| Compound | Symmetry | Theory | Sc 3d electron count per atom (filled states) | Normalized first moment of the occupied Sc 3d projected density of states about EF [eV] | Ti 3d electron count per atom (filled states) | Normalized first moment of the occupied Ti 3d projected density of states about EF [eV] | Al 3p electron count per atom (filled states) | Normalized first moment of the occupied Al 3p projected density of states about EF [eV] |
|---|---|---|---|---|---|---|---|---|
| Sc5TiAl6 | Immm | r2SCAN meta-GGA | 2.0 | -1.96 | 3.0 | -1.63 | 2.4 | -2.89 |